non-crystalline Si3N4 functionalized with NH2 at 4.3 groups/nm² and NH at 4.3 groups/nm², Cl atom (bonded to Zr; one of 4 alike) of intact adsorbed ZrCl4, surface coverage 0.86 nm⁻² by r2SCAN+rVV10 (remark: one small patch, and a learned potential made the glass; the surface is metastable, as it has a lower form) → bond length Cl-Zr 2.47 Å, height above the adsorbate-free surface's top heavy atom 0.7 Å
bare, unpassivated (10-10) AlN, Cl atom (bonded to Zr, and to Al of the surface; one of 4 alike) of intact adsorbed ZrCl4, surface coverage 1.08 nm⁻² by r2SCAN+rVV10 → bond length Cl-Zr 2.63 Å, bond length Cl-Al (to the surface) 2.35 Å, height above the adsorbate-free surface's top heavy atom 2.1 Å
dehydrated amorphous SiO2 with strained, exposed Si sites and 1.4 free OH/nm², Cl atom (in Cl3Zr; bonded to Zr; one of 3 alike) of reacted ZrCl4 (split into Cl3Zr (on O) and Cl (on Si)), surface coverage 0.69 nm⁻² by r2SCAN+rVV10 (remark: one small patch, and a learned potential made the glass; the surface is metastable, as it has a lower form; other products may be lower) → bond length Cl-Zr 2.35 Å, height above the adsorbate-free surface's top heavy atom 1.7 Å
0.25 ML O(fcc)/Ir(111)-(2×2), Cl atom (bonded to Zr, and to Ir of the surface; one of 2 alike) of intact adsorbed ZrCl4, surface coverage 0.98 nm⁻² by r2SCAN+rVV10 → bond length Cl-Zr 2.57 Å, bond length Cl-Ir (to the surface) 2.43 Å, height above the adsorbate-free surface's top heavy atom 1.2 Å
amorphous HfO2 with a surface OH density of 6.7 nm⁻², Cl atom (bonded to Zr) of intact adsorbed ZrCl4, surface coverage 0.84 nm⁻² by r2SCAN+rVV10 (remark: one small patch, and a learned potential made the glass; a bond of the surface opens) → bond length Cl-Zr 2.37 Å, height above the adsorbate-free surface's top heavy atom 1.7 Å
clean Cu(111), Cl atom (bonded to Zr, and to Cu of the surface; one of 4 alike) of intact adsorbed ZrCl4, surface coverage 1.14 nm⁻² by r2SCAN+rVV10 → bond length Cl-Zr 2.48 Å, bond length Cl-Cu (to the surface) 2.50 Å, height above the adsorbate-free surface's top heavy atom 2.6 Å
(-111)-oriented monoclinic ZrO2 after surface hydroxylation (4.5 × 10¹⁴ OH/cm² in bridging sites), Cl atom (bonded to Zr of the surface; accepting an H bond from O) of reacted Si(nPr)Cl3 (split into C3H7Cl2Si (on O and Zr) and Cl (on Zr)), surface coverage 0.75 nm⁻² by r2SCAN+rVV10 (remark: other products may be lower) → bond length Cl-Zr (to the surface) 2.68 Å, hydrogen-bond length from H to its acceptor (accepted from O) 2.11 Å, height above the adsorbate-free surface's top heavy atom 1.4 Å
α-Al2O3 (0001) (hydroxylated, bridging OH: 15.3 nm⁻²), Cl atom (in Cl2Zr; bonded to Zr) of the adsorbed product of the step O-H* + O-ZrCl3* → (O)2ZrCl2* + HCl (earlier: ZrCl4 binds at O-H and loses Cl as HCl), surface coverage 0.73 nm⁻² by r2SCAN+rVV10 (remark: the product may have lower forms) → bond length Cl-Zr 2.43 Å, height above the adsorbate-free surface's top heavy atom 3.0 Å